Computed values

Within DFT-r2SCAN, trigonal ZnNbN [No. 156] is found to have a formation energy from the elements of -0.6 eV per atom. The (011) surface of TeO2 [Pnma] was studied in r2SCAN+D4 (remark: perhaps lowered by a distortion), where its specific surface energy equals 0.3 J m⁻². a rhombohedral Zr₈MnRu₃O₂(0001) slab [No. 166] was studied in DFT-r2SCAN, where its specific surface energy equals 1.9 J m⁻². Within DFT-r2SCAN, trigonal La₃YO₆ [No. 164] is found to have a magnetic moment per atom of 0.0 μB/atom. cubic potassium hexafluoroaluminate (K₃AlF₆) [No. 225] was studied in AFQMC on cohesion (against r2SCAN), where its change in cohesive energy on going from DFT to auxiliary-field QMC equals 0.02 eV per atom. orthorhombic Sr₂C₃ [No. 58] was studied in DFT-r2SCAN, where its magnetic moment per atom equals 0.0 μB/atom. Within r2SCAN+rVV10, triclinic CaLaThB₃N₆ [No. 2] is found to have an atomic volume of 12 Å3/atom. Within r2SCAN+rVV10, trigonal InPa₂S₆ [No. 147] is found to have a formation energy from the elements of -1.6 eV per atom. cubic Ta₇Bi [No. 200] was studied in DFT-r2SCAN, where its magnetic moment per atom equals 0.0 μB/atom. Within DFT-r2SCAN, monoclinic Hf₃O₅ [No. 9] (remark: the magnetic order is undecided) is found to have a magnetic moment per atom of 0.0 μB/atom. Within DFT-r2SCAN, cubic MnCoRhAs [No. 216] is found to have a formation energy from the elements of -0.3 eV per atom. tetragonal Pr₂MnCoC₂ [No. 132] was studied in DFT-r2SCAN (remark: 4f moments left out), where its site magnetic moment (max.) equals 2.93 μB, its μ_0M_s equals 0.00 T and its magnitude of the spin polarisation of the Fermi-level density of states equals 0.00 %.